{"formula": "Ni3Cu3Sn2", "sg": "R3m", "case": "at 6 GPa", "xc": "DFT (r2SCAN)", "density of states within about 0.2 eV of the Fermi energy [states/eV per atom]": 0.416}
{"formula": "Sn2C3Si3", "sg": "Cm", "xc": "SCAN", "density of states within about 0.2 eV of the Fermi energy [states/eV per atom]": 0.099}